{"compound": "amorphous SiO2 with 4.1 OH per nm²", "system": "1-hexyne adsorbed, 1.45 nm² cell", "method": "transition-state theory on ωB97M-V//r2SCAN+rVV10", "remark": "not checked against measurements; one patch of a glass that a learned potential made; the slab has a lower form", "Arrhenius E_a for molecular desorption at 250 °C [eV]": 0.86, "common logarithm of k_des in s⁻¹ for the molecularly adsorbed species leaving intact at 150 °C": 7.0, "common logarithm of k_des in s⁻¹ for the molecularly adsorbed species leaving intact at 250 °C": 9.0, "common logarithm of k_des in s⁻¹ for the molecularly adsorbed species leaving intact at 350 °C": 10.3, "common logarithm of k_des in s⁻¹ for the molecularly adsorbed species leaving intact at 450 °C": 11.2}